Computed values

Chevrel-phase Mo6TlS8, r2SCAN structure / HSE06 + Boltzmann transport with a constant relaxation time (remark: the same calculation in r2SCAN missed its lab check on Hall coefficients for a constant mean free path) / ordinary weak-field Hall coefficient at 295 K (negative if electron-like) (field along a) -19.9 ×10⁻¹⁰ m³/C / ordinary weak-field Hall coefficient at 295 K (negative if electron-like) (field along c) -12.0 ×10⁻¹⁰ m³/C / ordinary weak-field Hall coefficient at 295 K (negative if electron-like) (averaged over directions) -17.3 ×10⁻¹⁰ m³/C
dried amorphous SiO2, with strained, exposed Si and 1.4 free OH per nm², Cl atom (in AlCl2; bonded to Al; accepting an H bond from O) of reacted AlCl3 (split into AlCl2 (on O) and Cl (on Si)), coverage 0.69 per nm² / HSE06 ΔSCF on r2SCAN+rVV10 geometries (remark: not checked against measurements; one small patch, and a learned potential made the glass; the surface is metastable, as it has a lower form; other products may be lower) / core-level Cl 2p3/2 binding-energy shift (relative to Cl bonded to Al in gaseous AlCl3) -1.31 eV
Al2Cu (I4/mcm, tetragonal), chromium atom occupying an aluminum lattice site / DFT (r2SCAN) / relaxation volume (192-site supercell) -0.8 Å³ / distance from the defect atom to the nearest Cu atom 2.66 Å / displacement of the Cr defect atom from the center of its site 0.16 Å / Bader charge of the Cr defect atom 0.39 e / local magnetic moment of the Cr defect atom along the cell's 3.46 μB
Al(CH3CH(CH2)CH3)Cl* → AlCl* + CH3CH(CH2)CH3* on the Al/Ni-terminated NiAl(110) surface / optB88-vdW//rev-vdW-DF2 (remark: this method puts whole depositions too far uphill) / reaction energy (each species adsorbed separately) 0.66 eV